a-InGaZnO (In:Ga:Zn = 3:1:1), O atom (bonded to 1 In, 1 Ga and 1 Zn at 1.80 to 2.12 Å), pristine, quenched model 3
functional: r2SCAN
remark: such values missed their lab check; a learned potential made the glass
¹⁷O NMR quadrupolar coupling parameter C_Q: 4.41 MHz
η (EFG): 0.67

H⁻ formation from gas-phase GaH2(NiPr2)⁻ by neutral loss of GaH(NiPr2)
functional: ωB97M-V//ωB97X-D3(BJ)
remark: not checked against measurements; the ion is at best metastable
D(0 K): 2.67 eV

ScCu2Si2 [I4/mmm], orientation-averaged, single crystal, diffuse surface scattering (p = 0)
functional: RPBE + a Boltzmann size-effect model
remark: not checked against measurements; its bulk resistivity comes from a calculation that missed its lab check
ρ_film (5 nm, 295 K): 27.7 μΩ-cm
ρ_film (10 nm, 295 K): 19.7 μΩ-cm
ρ_film (20 nm, 295 K): 15.3 μΩ-cm
ρ_film (50 nm, 295 K): 12.6 μΩ-cm

AlN(0001), with NH2 on three in four of the top Al atoms and NH3 on the rest, reaction N-H* + Ru(chd)(CO)3 → N-Ru(CO)3(chd·H)* (with further changes of bonds; Ru(chd)(CO)3 = tricarbonyl(1,3-cyclohexadiene)ruthenium), 1.00 nm² cell, gas at 10 Pa
functional: transition-state theory on HSE06-D3(BJ)//r2SCAN+rVV10
remark: r2SCAN+rVV10 missed its lab check on sticking probabilities; the polar slab has an unscreened field; with estimated vibrations
log10[k(250 °C)/s⁻¹] for the adsorbed precursor state reacting: -12.4